Calculated properties

[r²SCAN] PdZrHf (#129): plasma energy = 4.50 eV, √⟨v_F²⟩ = 5.07 ×10⁵ m/s, ρ0 × λ = 12.9 ×10⁻¹⁶ Ω m², minimum unscreened plasma frequency = 3.96 eV, largest principal plasma frequency = 4.75 eV, electrical resistivity times electron mean free path (ρ·λ) for transport along the best axis = 11.8 ×10⁻¹⁶ Ω m²
[r²SCAN] RhCrAs₂ (#31): plasma energy = 2.83 eV, √⟨v_F²⟩ = 3.67 ×10⁵ m/s, ρ0 × λ = 25.0 ×10⁻¹⁶ Ω m², minimum unscreened plasma frequency = 2.71 eV, largest principal plasma frequency = 2.96 eV, electrical resistivity times electron mean free path (ρ·λ) for transport along the best axis = 22.7 ×10⁻¹⁶ Ω m²
[r²SCAN] Sr2Rh4AuSn3 (P-4m2): plasma energy = 3.15 eV, √⟨v_F²⟩ = 4.51 ×10⁵ m/s, ρ0 × λ = 22.8 ×10⁻¹⁶ Ω m², minimum unscreened plasma frequency = 2.34 eV, largest principal plasma frequency = 3.48 eV, electrical resistivity times electron mean free path (ρ·λ) for transport along the best axis = 19.0 ×10⁻¹⁶ Ω m²
[r²SCAN] Co₃B (#63): plasma energy = 5.15 eV, √⟨v_F²⟩ = 3.39 ×10⁵ m/s, ρ0 × λ = 8.06 ×10⁻¹⁶ Ω m², minimum unscreened plasma frequency = 4.47 eV, largest principal plasma frequency = 5.86 eV, electrical resistivity times electron mean free path (ρ·λ) for transport along the best axis = 5.21 ×10⁻¹⁶ Ω m²
[r²SCAN] NbInS₂ (#194): plasma energy = 2.39 eV, √⟨v_F²⟩ = 3.38 ×10⁵ m/s, ρ0 × λ = 33.1 ×10⁻¹⁶ Ω m², minimum unscreened plasma frequency = 2.01 eV, largest principal plasma frequency = 2.56 eV, electrical resistivity times electron mean free path (ρ·λ) for transport along the best axis = 27.8 ×10⁻¹⁶ Ω m²
[r²SCAN] In₂Cu₄Ti₃ (#164): plasma energy = 2.64 eV, √⟨v_F²⟩ = 3.39 ×10⁵ m/s, ρ0 × λ = 25.8 ×10⁻¹⁶ Ω m², minimum unscreened plasma frequency = 2.64 eV, largest principal plasma frequency = 2.65 eV, electrical resistivity times electron mean free path (ρ·λ) for transport along the best axis = 25.2 ×10⁻¹⁶ Ω m²
[r²SCAN] Hf3ZrCu2 (P4mm): plasma energy = 3.38 eV, √⟨v_F²⟩ = 4.13 ×10⁵ m/s, ρ0 × λ = 19.3 ×10⁻¹⁶ Ω m², minimum unscreened plasma frequency = 2.70 eV, largest principal plasma frequency = 3.67 eV, electrical resistivity times electron mean free path (ρ·λ) for transport along the best axis = 15.9 ×10⁻¹⁶ Ω m²
[r²SCAN] NiMg₂As₂ (#194): plasma energy = 3.51 eV, √⟨v_F²⟩ = 3.50 ×10⁵ m/s, ρ0 × λ = 17.2 ×10⁻¹⁶ Ω m², minimum unscreened plasma frequency = 3.35 eV, largest principal plasma frequency = 3.58 eV, electrical resistivity times electron mean free path (ρ·λ) for transport along the best axis = 16.1 ×10⁻¹⁶ Ω m²